Computed values

Formula & System & Functional & Remark & Relative energy vs. the P3m1 polymorph [meV per atom] \\
\hline
2H-silicon carbide & initial structure: wurtzite & DFT-LDA & doubtful: it includes the strain energy of another functional's geometry & 3.76 \\